PET-MAD predicts that BaCa<sub>2</sub>Lu<sub>2</sub>O<sub>6</sub> in Cmcm (temperature: 2400) has a mean linear thermal expansion from 300 K to 2400 K in dynamics under a universal potential of 14.8 10⁻⁶/K and a largest less least expansion among the cell's axes, from 300 K to 2400 K, in dynamics under a universal potential of 3.4 10⁻⁶/K.
PET-OMat gives Th<sub>2</sub>PaO<sub>6</sub> in P-3m1 (temperature: 2400) a mean linear thermal expansion from 300 K to 2400 K in dynamics under a universal potential of 16.4 10⁻⁶/K and a largest less least expansion among the cell's axes, from 300 K to 2400 K, in dynamics under a universal potential of 2.0 10⁻⁶/K.